DFT results

* Ba1 Bi2 O5 Pd1 in No. 127: Hartree-Fock absorption edge at α = 10 μm⁻¹ 10.56 eV, R(589 nm) 10.14 %, n(589 nm) 1.935, imaginary part of the refractive index at 589 nm 0.000, n(193 nm) 2.076, imaginary part of the refractive index at 193 nm 0.000
* Be6CdHgSe8 in F-43m, on the lattice of Be6CdHgS8: DFT-PBEsol absorption edge at α = 10 μm⁻¹ 3.019 eV, R(589 nm) 26.64 %, n(589 nm) 3.131, imaginary part of the refractive index at 589 nm 0.076, n(193 nm) 2.803, imaginary part of the refractive index at 193 nm 2.629
* Pb4 S1 Se2 Te1 in No. 66: mTASK absorption edge at α = 10 μm⁻¹ 2.313 eV, R(589 nm) 39.83 %, n(589 nm) 4.412, n(193 nm) 0.727, imaginary part of the refractive index at 193 nm 1.858
* Zn4SnGeO8 in C2/m: hybrid DFT (HSE06) absorption edge at α = 10 μm⁻¹ 4.993 eV, R(589 nm) 9.182 %, n(589 nm) 1.869, imaginary part of the refractive index at 589 nm 0.000, n(193 nm) 2.040, imaginary part of the refractive index at 193 nm 0.287